Crystal & System & Theory & Remark & net reaction energy E$_{rxn}$ (reference: molecule in vacuum and empty glass matrix, negative values favorable) [eV] \\
\hline
glassy MgSiO$_{3}$ & reaction Si-O + H2O → Si-OH + H-O of one molecule with one Si-O bond, at one 1.71 Å bond picked for a low product, with the attacked Si bonded to 4 O, and the leaving O to 2 Si and 1 Mg at angles of 112° and 112° to the bond & r2SCAN on r2SCAN+rVV10 geometries & the same calculation in r2SCAN+rVV10 missed its lab check on reaction energies; a learned potential made the glass; other bonds change too; the search is unsure in glasses with a metal; counted from a lower form of the glass & -0.75 \\